First-principles data

Hg7S2Se2Te3 in R3m; Stillinger-Weber (force field); shear modulus (Hill average): 16.35 GPa; Young's modulus (Hill average): 44.17 GPa; elastic constant C11: 70.86 GPa; elastic constant C12: 38.18 GPa; elastic constant C13: 36.79 GPa; elastic constant C33: 79.41 GPa
Li2PbGeS3Se in Cm, -1% biaxial strain in the (010) plane; hybrid DFT (HSE06); calculated smallest direct gap: 2.921 eV